* Pd$_5$AuAl$_6$ (P2/m), point defect Au$_{Pd}^{0}$ (site 2 of 3), vs. pure elements, 24 atoms/cell: HSE06 (remark: doubtful: it includes the strain energy of another functional's geometry) formation energy E$_f$ 1.41 eV
* TiSn$_4$S$_5$Se$_5$, point defect P$_{S}$ (site 1 of 5) in a sheet, 1/10 substitution: PBEsol (remark: doubtful: it relaxed to a cell whose proportions differ from the given one's by over 8%) E$_{vac}$ − E$_F$ 5.90 eV
* Mn$_3$Co (Fm$\bar{3}$m), (110) surface, film thickness 7.9 Å: HSE06 E$_{vac}$ − E$_F$ 3.85 eV
* HfAu$_5$ (Cmmm), (010) surface, film thickness 12.0 Å: r²SCAN+SOC E$_{vac}$ − E$_F$ 5.02 eV
* CoNi$_4$Al$_3$ (Cmmm): r2SCAN DOS near E$_F$ (about ±0.4 eV) 0.609 states/eV per atom
* InAl5N5P (Cm), neutral N vacancy (site 2 of 5), 36-atom cell, from the pure elements: PBEsol formation energy E$_f$ 4.47 eV
* ZrSHCl (R3m), point defect V$_{Cl}^{0}$, calculated in a cell of 28 atoms: LDA total spin moment m$_s$ of the cell 1 μB, maximum local spin moment 0.060 μB
* α-Co (P6$_3$/mmc), point defect Sb$_{Co}$, 1/36 substitution: r2SCAN energy of substitution 0.99 eV
* LaMoN3 (P21/m): HSE06 cell volume per atom 16.7 Å³/atom
* Fe$_5$Sn (P$\bar{3}$m1), point defect Sn$_{Fe}^{0}$ (next to 8 Fe and 3 Sn), calculated in a cell of 36 atoms: PBEsol DOS near E$_F$ (about ±0.4 eV) 0.770 states/eV per atom, DOS spin polarization near E$_F$ -21.60 %, maximum local spin moment 2.499 μB
* HfSnSSe$_3$ (P1), point defect Br$_{Se}$ (site 2 of 3), 1/18 substitution: rVV10 unit-cell parameter a 6.638 angstrom, b-axis length 7.295 angstrom, c lattice constant 7.215 angstrom, average distance from the dopant site to its 3 nearest neighbors 2.988 angstrom, volume change per atom 0.688 %
* Zr4AuGaN2 (P-6m2): r2SCAN unit-cell parameter a 3.287 angstrom, c lattice constant 13.95 angstrom
* ZnGa2SiAs4 (I-42m): rVV10 bulk modulus B 62 GPa
* tavorite-type LiPVO$_4$F, point defect Mo$_{V}$ (site 1 of 2), x_Mo = 16.7%: r²SCAN+D3(BJ)-ATM (remark: doubtful: the result may have an error that comes from the set-up or the analysis) calculated largest energy gap near the Fermi level 0.760 eV
* AgInTeSe (Pc): PBEsol E$_f$ -0.28 eV per atom
* YCu$_7$O$_{12}$ (Im$\bar{3}$): PBEsol+DMFT long-time d-shell moment in the paramagnet (maximum over sites) 0.157 μB, instantaneous d-shell moment (maximum over sites) 0.989 μB